Simulation summary

According to MACE-MPA-0 (machine-learned potential), CdGeO$_4$Pb (Pmc2$_1$) (biaxial ε$_∥$ = -0.8%, (100) plane) has a volume per atom of 14.5 Å^3/atom. At the HSE06 level, the gallium indium arsenide GaIn$_3$As$_4$ (Pmn2$_1$) shows a volume per atom of 27.0 Å^3/atom. At the OFR2 level, GeRh$_4$SiTi$_2$ (Cmmm) shows a formation enthalpy of -0.84 eV/atom. At the r²SCAN level, HfO$_8$PbSi$_2$ (I$\bar{4}$m2) (remark: without LO-TO splitting) shows a highest-frequency Γ mode without LO–TO splitting of 991 cm-1. According to PBEsol, the rhodium nickel germanide Rh$_2$NiGe (P4/mmm) has a formation enthalpy of -0.29 eV/atom. According to r²SCAN, the rubidium lanthanum yttrium telluride Rb$_2$LaYTe$_4$ (P2/m) has a unit-cell parameter a of 8.029 Å, a unit-cell parameter b of 4.633 Å, a cell length c of 8.912 Å, a ρ$_{calc}$ of 4.774 g/cm^3, an avg. NN distance r$_{NN}$ of 3.282 Å and a β (conventional cell) of 107.4 °. According to SCAN0, K$_2$Mg$_2$O$_7$Si$_2$ (P$\bar{3}$1m) (under 1.5 GPa pressure) has a computed E$_g$ of 8.34 eV. At the HSE06 level, the lanthanum tantalum oxide La$_3$TaO$_7$ (Cmcm) (same cell size and shape as Y$_3$TaO$_7$) shows a computed smallest valence-to-conduction band gap at the same k-point of 5.438 eV. Experiment gives unstrained La3TaO7 (orthorhombic weberite, Cmcm) a band gap of 4.6 eV. At the r²SCAN+D3(BJ) level, Sb2Se2Te (R-3m) (+4.5% shear strain between [11-20] and [0001]) shows an energy difference ΔE with respect to the unstrained lattice of 3.871 meV atom⁻¹ and a shear stress τ of 0.926 GPa. At the r²SCAN level, NiAlGa intermetallic (Amm2) shows a ρ$_{calc}$ of 5.778 g/cm^3, an avg. NN distance r$_{NN}$ of 2.451 Å, a unit-cell parameter a of 4.145 Å, a unit-cell parameter b of 5.207 Å, a cell length c of 8.277 Å and a mean bond length between the Al site and its 10 nearest neighbours of 2.637 Å. At the r²SCAN level, Cu$_2$O$_2$S$_2$Sr$_2$Zn (I4/mmm) shows a formation enthalpy of -1.66 eV/atom. At the HSE06 level, CsTlO2 (R-3m) (-2.25% biaxial strain in the (0001) plane) shows a computed smallest valence-to-conduction band gap at the same k-point of 2.465 eV.